Formula & Symmetry & Method & CIE L* & CIELAB a* & CIELAB b* & C* value in CIELAB color space \\
\hline
BaNi3Zn2 & P6/mmm, no. 191 & DFT-r2SCAN & 78 & 4 & 6 & 7 \\
Li4Sm3Ge4 & Immm & DFT-r2SCAN & 73 & 2 & 0.00 & 2 \\
CaPt2In & P63/mmc, no. 194 & DFT-r2SCAN & 77 & 1 & -1 & 2 \\
Ca5PtAg4 & P4/mmm, no. 123 & DFT-r2SCAN & 86 & -2 & 13 & 13 \\
Au3In2Bi & Cmcm, no. 63 & DFT-r2SCAN & 90 & 0.00 & 2 & 2 \\
Ba2PdAs2 & C2/m, no. 12 & r2SCAN+rVV10 & 66 & 1 & -2 & 2 \\
AgAuF2 & R-3m, no. 166 & DFT-r2SCAN & 53 & 1 & -9 & 9 \\
Ba3Au2Bi4 & C2/m, no. 12 & r2SCAN+rVV10 & 75 & -2 & 4 & 4 \\
Ca4ZnIn3 & P4/mmm & DFT-r2SCAN & 80 & 4 & -1 & 4 \\
Tb2Cu2In & P4/mbm, no. 127 & DFT-r2SCAN & 74 & 5 & 0.00 & 5 \\
Mg3BiN & C2/m, no. 12 & DFT-r2SCAN & 77 & 0.00 & 3 & 3 \\
CaPd2Sb & R-3m & DFT-r2SCAN & 75 & 1 & 23 & 23 \\
MgZr4Cu & P4/mmm & DFT-r2SCAN & 80 & 3 & -2 & 3 \\
HfMn3Rh4 & Im-3m, no. 229 & DFT-r2SCAN & 75 & 2 & 0.00 & 2 \\
HfZr4N & C2/c & DFT-r2SCAN & 80 & 0.00 & 2 & 2 \\
BaSrMgZn & F-43m & DFT-r2SCAN & 82 & -7 & 7 & 10 \\